[PET-MAD-S 1.6+D3(BJ) (machine-learned potential)] Au3RbS2 in P-3m1 (remark: without LO-TO splitting): highest zone-center phonon frequency = 341 cm⁻¹
[PET-OMat-S (machine-learned potential)] NbTaCa4As6 in C2 (remark: without LO-TO splitting): highest zone-center phonon frequency = 258 cm⁻¹
[SG4] In4PBi3 in P-43m (remark: without LO-TO splitting): highest zone-center phonon frequency = 264 cm⁻¹
[r2SCAN] Rh5Nb in Cmmm, (001) in-plane biaxial strain of +2.4% (remark: without LO-TO splitting): highest zone-center phonon frequency = 234 cm⁻¹
[r2SCAN] InRh3Mg2 in Cmmm, under uniaxial strain of -1.5% in the [100] direction (remark: without LO-TO splitting): highest zone-center phonon frequency = 314 cm⁻¹
[r2SCAN] arsenopyrite-type FeAsTe, under uniaxial strain of -2% in the [010] direction (remark: without LO-TO splitting): highest zone-center phonon frequency = 332 cm⁻¹
[PET-OMat-S (machine-learned potential)] Mn2OSe in I-42d (remark: not the ground state; without LO-TO splitting): highest zone-center phonon frequency = 412 cm⁻¹
[PBEsol] ZrPd in P4/nmm (remark: without LO-TO splitting): highest zone-center phonon frequency = 212 cm⁻¹
[PBEsol+D3(BJ)-ATM] Mg4TeSe3 in Pm-3m, +1% biaxial strain in the (111) plane (remark: without LO-TO splitting): highest zone-center phonon frequency = 287 cm⁻¹
[r2SCAN] Mg3HgSe4 in P-43m (remark: without LO-TO splitting): highest zone-center phonon frequency = 298 cm⁻¹
[PBEsol] Ag2Sb in Fm-3m (remark: without LO-TO splitting): highest zone-center phonon frequency = 143 cm⁻¹
[HSE06] Ag2LaGeSi in I4mm, +2.4% equibiaxial strain in (001), other strain components zero (remark: without LO-TO splitting): highest zone-center phonon frequency = 339 cm⁻¹
[HSE06] CdBeSeTe in Pmm2 (remark: without LO-TO splitting): highest zone-center phonon frequency = 469 cm⁻¹
[PBEsol] SrAsH in P21/m, +1.6% biaxial strain in the (010) plane, other dimensions held (remark: without LO-TO splitting): highest zone-center phonon frequency = 1873 cm⁻¹
[r2SCAN+D3(BJ)-ATM] NaGeCl3 in R3c, (0001) in-plane biaxial strain of +1.5% (remark: without LO-TO splitting): highest zone-center phonon frequency = 301 cm⁻¹
[PBEsol] Mo5Nb in Cmmm (remark: without LO-TO splitting): highest zone-center phonon frequency = 271 cm⁻¹